Simulation summary

Task: estimate the HSE result for W on Ga's site in beta-Ga2O3 (C2/m) (charge +1, spin 1, on the Ga site with 6 O at a mean 2.00 Å, about C1 symmetry, nucleus: W with 6 O at 1.95 to 2.11 Å, part of the defect and with the most spin).
Answer: net spin on the atom (in its Voronoi cell) 1.524 electrons, net s spin on the atom (in its PAW sphere) 0.091 electrons, net p spin on the atom (in its PAW sphere) 0.004 electrons, net d spin on the atom (in its PAW sphere) 1.475 electrons and net f spin on the atom (in its PAW sphere) 0.001 electrons

Q: What does DD-PBE0 on HSE06 geometries give for B on Si's site next to a vacancy of O in HfSiO4 (I41/amd) (charge +2, spin 1/2, about Cs symmetry, nucleus: Si with 4 O at 1.62 to 1.63 Å, 3.34 Å from the atom with the most spin, mean of 2 alike)?
A: The net spin on the atom (in its Voronoi cell) is -0.001 electrons.

Task: estimate the HSE result for hafnium replacing lanthanum complexed with fluorine replacing oxygen in hexagonal La2O3 (P-3m1, no. 164) (charge -1, spin 1/2, on the O site with 6 La at a mean 2.73 Å, about C1 symmetry, nucleus: La with 7 O at 2.39 to 2.99 Å, 3.75 Å from the atom with the most spin) (remark: the cell is far too small for this state).
Answer: net spin on the atom (in its Voronoi cell) 0.115 electrons, net s spin on the atom (in its PAW sphere) 0.001 electrons, net p spin on the atom (in its PAW sphere) 0.005 electrons, net d spin on the atom (in its PAW sphere) 0.043 electrons and net f spin on the atom (in its PAW sphere) 0.010 electrons

Q: What does DD-PBE0 on HSE06 geometries give for a rhodium interstitial in β-Si3N4 (charge +2, spin 1/2, about Ci symmetry, nucleus: Si with 4 N at 1.72 to 1.76 Å, 3.5 Å from the atom with the most spin, mean of 2 alike)?
A: The net spin on the atom (in its Voronoi cell) is 0.002 electrons.

Task: estimate the PBEsol on HSE06 geometries result for manganese replacing silicon in Si2N2O (Cmc21, no. 36) (charge -2, spin 5/2, about C1 symmetry, nucleus: Si with 1 O at 1.64 Å and 3 N at 1.64 to 1.75 Å, 3.21 Å from the atom with the most spin).
Answer: net spin on the atom (in its Voronoi cell) 0.017 electrons

Task: estimate the PBEsol on HSE06 geometries result for sulfur replacing oxygen complexed with barium replacing hafnium in monoclinic HfO2 (charge -1, spin 1/2, on the O site with 3 Hf at a mean 2.08 Å, about C1 symmetry, nucleus: Hf with 6 O at 2.00 to 2.22 Å and 1 S at 2.51 Å, 2.51 Å from the atom with the most spin) (remark: this charge is never the stable one).
Answer: net spin on the atom (in its Voronoi cell) 0.008 electrons

Task: estimate the HSE result for Cl on C's site next to Sc on Si's site in 4H-SiC (P63mc) (4H polytype, charge +1, spin 1/2, on the quasi-cubic site of C and the quasi-cubic site of Si, about Cs symmetry, nucleus: Si with 3 C at 1.83 to 1.84 Å, 1 Cl at 2.53 Å and 2 Si at 2.60 to 2.61 Å, with the most spin).
Answer: net spin on the atom (in its Voronoi cell) 0.358 electrons, net s spin on the atom (in its PAW sphere) 0.017 electrons, net p spin on the atom (in its PAW sphere) 0.155 electrons and net d spin on the atom (in its PAW sphere) 0.011 electrons

Task: estimate the DD-PBE0 on HSE06 geometries result for gold replacing silicon in zinc-blende Si0.5Ge0.5 (F-43m, no. 216) (an ordered alloy, charge +1, spin 1, about C1 symmetry, nucleus: Ge with 3 Si at 2.38 to 2.42 Å and 1 Au at 2.50 Å, 2.5 Å from the atom with the most spin) (remark: the ground state is unsure).
Answer: net spin on the atom (in its Voronoi cell) 0.162 electrons

Task: estimate the r²SCAN on HSE06 geometries result for oxygen replacing phosphorus complexed with cadmium replacing gallium in cubic GaP (charge -1, spin 1/2, about C3v symmetry, nucleus: Ga with 4 P at 2.36 to 2.37 Å, 7.9 Å from the atom with the most spin, mean of 6 alike) (remark: this charge is never the stable one; probably depends on the cell's size).
Answer: net spin on the atom (in its Voronoi cell) 0.006 electrons

Task: estimate the DD-PBE0 on HSE06 geometries result for silver on a lattice site in c-Si (charge +1, spin 1, about Cs symmetry, nucleus: Si with 4 Si at 2.35 to 2.36 Å, 3.75 Å from the atom with the most spin, mean of 2 alike) (remark: the ground state is unsure).
Answer: net spin on the atom (in its Voronoi cell) 0.035 electrons

Task: estimate the DD-PBE0 on HSE06 geometries result for yttrium replacing aluminum complexed with oxygen replacing nitrogen in wurtzite AlN (charge 0, spin 1/2, about C1 symmetry, nucleus: Al with 4 N at 1.86 to 1.90 Å, 3.09 Å from the atom with the most spin) (remark: this charge is never the stable one).
Answer: net spin on the atom (in its Voronoi cell) 0.014 electrons

Task: estimate the r²SCAN on HSE06 geometries result for tantalum replacing zirconium in monoclinic ZrO2 (charge 0, spin 1/2, about C1 symmetry, nucleus: Zr with 7 O at 2.06 to 2.27 Å, 3.47 Å from the atom with the most spin).
Answer: net spin on the atom (in its Voronoi cell) 0.018 electrons